Compound; Symmetry; Functional; B_0 [GPa]
Nb2VCr; P4/mmm, No. 123; DFT-PBEsol; 202